Calculated properties

compound; symmetry; method; net magnetization [μB per atom]; measured
H6La2Th; I4/mmm; r²SCAN; 0.00; -
Bi4InSb3Sn4; P3m1; r2SCAN+rVV10; 0.00; -
Cr3Mn2Cu2Al3Si8; P4/mmm; r²SCAN; 0.00; -
AsAuSi; R-3; HSE06+D3; 0.00; -
Ca2(O2)Cl2; C2/m; r2SCAN+rVV10; 0.00; -
Ni3GeO6; R-3; r2SCAN+U; 0.00; -
Ag2Cd2Hg; I4/mmm; r2SCAN+rVV10; 0.00; -
Cs3Te4V; Cmc2_1; r2SCAN+rVV10; 0.00; -
BeLiPS4; I-4; r²SCAN; 0.00; -
CaN2W; P2_1/m; r²SCAN; 0.00; -
F6HfHg; R-3; r²SCAN; 0.00; -
Al3GePt2; Pnma; r²SCAN; 0.00; -
Ta7Ti3; P2/m; GGA-PBEsol; 0.00; -
BaCs2O8W2; R-3m; r²SCAN; 0.00; -
RaSn; Cmcm; r²SCAN; 0.00; -
Bi2CdS4; R-3m; r2SCAN+D4; 0.00; -
Ca2AsF3; P2221; r²SCAN; 0.00; -
NO5Zr4; P-42m; r²SCAN; 0.00; -
ZrTiV2O6; R3; r2SCAN+U; 0.00; -
AlBe2Pt; Fm-3m; r²SCAN; 0.00; -
Fe3Pt; Pm-3n; r²SCAN; 2.33; Fe3Pt (Cu3Au (L1_2) type, ordered, Pm-3m): saturation moment per atom = 2.2 μB (extrapolated to 0 K, magnetization)
N3ScTa2; P6_3/mmc; r²SCAN; 0.00; -
A-site-ordered quadruple perovskite Hg3O12PbTi4; Im-3; r²SCAN; 0.00; -
In8Pb2Sn; P-3m1; r²SCAN; 0.00; -